Calculated properties

| crystal | symmetry | theory | result |
|---|---|---|---|
| AuIr2Hf2 | P4/mbm | r2SCAN | field gradient Vzz (Hf) 20.3 ×10²¹ V/m²; field gradient's asymmetry (Hf) 0.38; quadrupole coupling size (Hf) 1652 MHz; highest NQR line (Hf) 349 MHz |
| Mg5La | P6/mmm | r2SCAN | field gradient Vzz (La) -1.83 ×10²¹ V/m²; field gradient's asymmetry (La) 0.00; quadrupole coupling size (La) 9.14 MHz; highest NQR line (La) 1.96 MHz |
| ZnCuLa2As2O2 | P-4m2 | r2SCAN | field gradient Vzz (La) 7.13 ×10²¹ V/m²; field gradient's asymmetry (La) 0.13; quadrupole coupling size (La) 35.5 MHz; highest NQR line (La) 7.60 MHz; field gradient Vzz (Cu) 1.29 ×10²¹ V/m²; field gradient's asymmetry (Cu) 0.00 |
| Al3Au6Ca | P1 | r2SCAN | field gradient Vzz (Ca) 1.22 ×10²¹ V/m²; field gradient's asymmetry (Ca) 0.84; quadrupole coupling size (Ca) 1.20 MHz; highest NQR line (Ca) 0.238 MHz |
| Ba2ThMg2Bi4 | C2/m | r2SCAN+rVV10 | field gradient Vzz (Ba) 0.66 ×10²¹ V/m²; field gradient's asymmetry (Ba) 0.10; quadrupole coupling size (Ba) 3.78 MHz; highest NQR line (Ba) 1.89 MHz; field gradient Vzz (Th) 9.43 ×10²¹ V/m²; field gradient's asymmetry (Th) 0.73 |
| BiGaPd2 | Pmmn | r2SCAN | field gradient Vzz (Pd) -5.23 ×10²¹ V/m²; field gradient's asymmetry (Pd) 0.20; quadrupole coupling size (Pd) 83.5 MHz; highest NQR line (Pd) 24.9 MHz; field gradient Vzz (Ga) 5.60 ×10²¹ V/m²; field gradient's asymmetry (Ga) 0.85 |
| CrMgO4 | Cmcm | r2SCAN | field gradient Vzz (Mg) 0.47 ×10²¹ V/m²; field gradient's asymmetry (Mg) 0.77; quadrupole coupling size (Mg) 2.27 MHz; highest NQR line (Mg) 0.623 MHz; field gradient Vzz (Cr) 1.27 ×10²¹ V/m²; field gradient's asymmetry (Cr) 0.99 |
| Al5KS8 | C2/m | r2SCAN | field gradient Vzz (K) -1.72 ×10²¹ V/m²; field gradient's asymmetry (K) 0.64; quadrupole coupling size (K) 2.50 MHz; highest NQR line (K) 1.33 MHz |
| C8H16CdCl4N6O2 | P-1 | r2SCAN+rVV10 | field gradient Vzz (Cd) 4.80 ×10²¹ V/m²; field gradient's asymmetry (Cd) 0.18 |
| BiPdBa4 | C2/c | r2SCAN | field gradient Vzz (Pd) 7.08 ×10²¹ V/m²; field gradient's asymmetry (Pd) 0.73; quadrupole coupling size (Pd) 113 MHz; highest NQR line (Pd) 31.2 MHz; field gradient Vzz (Bi) -6.65 ×10²¹ V/m²; field gradient's asymmetry (Bi) 0.78 |
| CeYO2S | P3m1 | r2SCAN | field gradient Vzz (Y) 0.52 ×10²¹ V/m²; field gradient's asymmetry (Y) 0.00; field gradient Vzz (S) 1.26 ×10²¹ V/m²; field gradient's asymmetry (S) 0.00; quadrupole coupling size (S) 2.11 MHz; highest NQR line (S) 1.06 MHz |
| NbFeF6 | P-1 | r2SCAN+U | field gradient Vzz (Fe) 17.8 ×10²¹ V/m²; field gradient's asymmetry (Fe) 0.03; field gradient Vzz (Nb) 12.0 ×10²¹ V/m²; field gradient's asymmetry (Nb) 0.54; quadrupole coupling size (Nb) 93.0 MHz; highest NQR line (Nb) 15.1 MHz |